| Compound | Space group | Functional | Magnetic moment per atom [μB per atom] |
|---|---|---|---|
| monoclinic Cs2GeOSe2 | C2/m | r2SCAN+rVV10 | 0.00 |